Calculated properties

formula	case	functional	remark	C11 component of the monolayer's 2D stiffness tensor [N/m]	C12 component of the monolayer's 2D stiffness tensor [N/m]
α-In<sub>2</sub>Se<sub>3</sub> bilayer with inward-facing fourfold-coordinated sides along the AcBbA BcCaB → AcBbA CaAbC sliding path	under a vertical pressure of 1 GPa, sites lettered from the bottom, anions in capitals	rev-vdW-DF2	not checked against measurements	66.2	25.6